DFT results

[TASK] V_O defect in the interface region of a-HfO2 on a-InGaZn4O7, interface 1, depth 4.0 Å into a-InGaZn4O7, CN(In) = 1, CN(Zn) = 3 (remark: one site in one model; the glass itself may hold the carrier; a nearby site is lower; a lower state of another sort isn't counted; not converged with the cell's size; a lower structure may be missing; the same calculation in HSE06 missed its lab check): defect level (+2/0) above EV of a-InGaZn4O7 = 1.53 eV
[hybrid DFT (HSE06)] an O vacancy near the interface of amorphous Al2O3 on amorphous InGaZn4O7, 6.4 Å into the amorphous InGaZn4O7 from interface 1 (remark: one site in one model; a metastable level; the glass itself may hold the carrier; this method missed its lab check): defect level (+1/0) above EV of a-InGaZn4O7 = 1.79 eV